Computed values

c(4×4)β reconstruction of clean GaAs(001), neutral S atom on As's site, lateral cell area of 1.28 nm² by r²SCAN+rVV10 -> avg. S-host bond length (top atomic layer) 2.33 Å, mean S–host nearest-neighbor distance in the fourth atomic layer 2.45 Å, mean bond length ⟨d(S–host)⟩ for S at a site in the 6th atomic layer 2.47 Å, mean length of the S atom's bonds to the host (in the eighth atomic layer) 2.46 Å
clean Si(001)-2×1, neutral S atom on Si's site, 2.36 nm² cell by r²SCAN+rVV10 (remark: the dopant has lost some of that site's bonds; the reference's carrier lies at the surface, so it depends on that one's depth) -> mean bond length ⟨d(S–host)⟩ for S at a site in the 6th atomic layer 2.33 Å